Simulation summary

* SnAg4(101) (I4/m), d_slab = 7.1 Å: r2SCAN+D3(BJ)+SOC work function 4.4 eV
* Zn2STe (Cm), Sb substituting for Te (site 2 of 3), 1 in 9: r2SCAN+SOC (remark: doubtful: it includes the strain energy of another functional's geometry) ΔE_sub 1.4 eV
* WHgO4 (C2/c), zinc at the mercury position (ZnHg), site fraction 1/4: OFR2 calculated widest band gap in the vicinity of the Fermi level 2.431 eV, calculated HOMO-LUMO gap 2.431 eV
* D019 Co3W (P63/mmc), zinc at the cobalt position (ZnCo), site fraction 1/18: r2SCAN meta-GGA (remark: doubtful: it includes the strain energy of another functional's geometry) ΔE_sub 0.7 eV